compound, space group, functional, colour CIELAB (L*), colour CIELAB (a*), colour CIELAB (b*), colour CIELAB (C*)
Y4NiAu3, Pmm2, DFT (r2SCAN), 81, -4, 8, 9